With a mean-field microkinetic model on r2SCAN+rVV10//rev-vdW-DF2 (worse than guessing on published processes), we obtain for thermal ALD of Ru on Ru(10-15) from Ru(acac)3, then Si2H6 (doses: 10 Pa for 2 s then 100 Pa for 10 s, with 5 s purges, acac: acetylacetonate) (remark: this model missed its lab check; every site acts as a step edge in the model; the precursor already loosens a ligand as it lands; the model has no sink for the precursor's carbon, so any that stays limits growth; saturation is unsure, as dense layers rebuild the surface; no growth of Ru, with solid SiO2 favoured; that may be false, as this functional puts deposition too far uphill) a net per-cycle Ru growth at 100 °C of 0.00 atoms/nm².
With CCSD(T)//ωB97X-D3(BJ), we obtain for the gas-phase dissociative ionization e⁻ + AlMeCl2 → AlCl2⁺ + CH3 + 2 e⁻ (remark: not checked against measurements) a thermochemical onset at 0 K of 11.40 eV.
Calculations on the gas-phase ion-pair dissociation e⁻ + CoCl2(PH3) → CoCl(PH3)⁺ + Cl⁻ + e⁻ with B2GP-PLYP-D3(BJ)//ωB97X-D3(BJ) (remark: not checked against measurements) yield a thermochemical onset at 0 K of 7.47 eV.
Calculations on an O atom (bonded to 2 In and 1 Ga; 3.15 Å from the defect) at an O vacancy holding one H (charge -1; as H on metal; the missing O was bonded to 3 In; nearest metals In at 2.0 Å, In at 2.2 Å, In at 2.3 Å, Ga at 3.2 Å and Zn at 3.6 Å) in amorphous InGaZnO4 with a low mass density of 4.75 g cm⁻³ with LAK on r2SCAN geometries (remark: such values missed their lab check; a learned potential made the glass; it may ionize in a larger cell; metals trap two of the electrons, and in HSE06 such forms are almost never as stable as charge +1; the sign means little, as η is near 1) yield a ¹⁷O quadrupole coupling C_Q (eQV_zz/h) of -3.64 MHz.